Simulation summary

Q: What does SevenNet-l3i5+D3(BJ) (machine-learned potential) give for ordered Cd₀.₂₅Hg₀.₂₅Zn₀.₅Te in Pm (remark: without LO-TO splitting)?
A: The highest optical phonon frequency at Γ is 185 cm⁻¹.

Q: What does PET-MAD-S 1.6+D3(BJ) (machine-learned potential) give for Hf2S3Se in C2/m (remark: without LO-TO splitting)?
A: The highest optical phonon frequency at Γ is 318 cm⁻¹.

Q: What does r2SCAN meta-GGA give for Co₂Fe₂PtNi₃ in I4mm (remark: without LO-TO splitting)?
A: The highest optical phonon frequency at Γ is 281 cm⁻¹.

Q: What does PET-OMAD-S (machine-learned potential) give for Tl2YBiS4 in P2/m (remark: without LO-TO splitting)?
A: The highest optical phonon frequency at Γ is 259 cm⁻¹.

Q: What does MACE-MPA-0+D3(BJ) (machine-learned potential) give for Li2MgCdBi2 in P-4m2 (remark: without LO-TO splitting)?
A: The highest optical phonon frequency at Γ is 271 cm⁻¹.

Task: estimate the DFT (PBEsol) result for Nb3Mn5Co3Ga in P3m1 (remark: without LO-TO splitting).
Answer: highest optical phonon frequency at Γ 372 cm⁻¹

Task: estimate the SevenNet-l3i5 (machine-learned potential) result for Cu₃RuF₇ in Cm (remark: without LO-TO splitting).
Answer: highest optical phonon frequency at Γ 528 cm⁻¹

Q: What does MACE-MPA-0 (machine-learned potential) give for CsCrS₂O₈ in P-3 (remark: without LO-TO splitting)?
A: The highest optical phonon frequency at Γ is 1167 cm⁻¹.